With GGA-PBEsol, we obtain for CuNiTh (Pnma) an energy of formation of -0.32 eV/atom. With r²SCAN, we obtain for CaY4AgAlBi (P4/mbm) an energy of formation of -0.51 eV/atom. With r2SCAN+rVV10, we obtain for Cs10Si4Te2Se (Cm) an energy of formation of -0.73 eV/atom. Calculations on Sn<sub>3</sub>HfO<sub>8</sub> (Pmmm) with r²SCAN yield an energy of formation of -2.34 eV/atom. Calculations on CuCo<sub>2</sub>V (Fm-3m) with r²SCAN yield an energy of formation of -0.02 eV/atom. Calculations on In<sub>3</sub>Au<sub>2</sub> (P6<sub>3</sub>/mmc) with r²SCAN yield an energy of formation of -0.30 eV/atom. Calculations on Nb2Au2C (P-3m1) with r²SCAN yield an energy of formation of -0.39 eV/atom. When NbSi2 (P6422) is measured, the formation enthalpy is -138 kJ/mol, or -0.477 eV/atom (298 K). Calculations on C40 NbSi<sub>2</sub> (P6<sub>4</sub>22) with r²SCAN yield an energy of formation of -0.53 eV/atom. With r2SCAN+rVV10, we obtain for CdZnS2 (Pmn21) an energy of formation of -0.86 eV/atom. Calculations on Ga<sub>3</sub>F<sub>8</sub> (C2/m) with r²SCAN yield an energy of formation of -2.77 eV/atom. Calculations on Ta<sub>2</sub>Ni<sub>2</sub>Mg<sub>2</sub>O<sub>9</sub> (P-3c1) with r2SCANh yield an energy of formation of -2.68 eV/atom. Calculations on BiInHf2O8 (P2) with r²SCAN yield an energy of formation of -2.52 eV/atom. With HSE, we obtain for BaLiP (P6<sub>3</sub>/mmc) an energy of formation of -1.05 eV/atom. Calculations on Sr<sub>4</sub>SiTeS (I2<sub>1</sub>2<sub>1</sub>2<sub>1</sub>) with r2SCAN+rVV10 yield an energy of formation of -1.40 eV/atom. With r²SCAN, we obtain for hexagonal erbium nickel boride (ErNi4B) (P6/mmm) an energy of formation of -0.50 eV/atom. Calculations on InCuTlLiS<sub>4</sub> (I-4) with r²SCAN yield an energy of formation of -0.71 eV/atom.